First-principles data

| formula | space group | case | theory | substitution energy [eV] |
|---|---|---|---|---|
| Ni3Ta | No. 194 | Mo_Ta defect, 1-in-6 replacement | HSE06 | 1.65 |